DFT results

hydroxylated α-Al2O3(0001), with 15.3 bridging OH per nm², surface Al atom (bonded to 6 O, and to Al of the adsorbate; 3.1 Å below the adsorbate-free surface's top heavy atom) beside the adsorbed product of the step O-H* + (O)2AlCl* → (O)3Al* + HCl (earlier: AlCl3 monomer binds at O-H and loses Cl as HCl, then the grafted group loses Cl as HCl to another O-H), coverage 0.73 per nm²
functional: PBEsol ΔSCF on r2SCAN+rVV10 geometries
remark: its lab check passed, but had no case like this; its calibration, in a metal, may not carry over; the product may have lower forms
Al 2p3/2 BE (vs. E_vac of the adsorbate-free surface, one-point calibration to experiment): 77.38 eV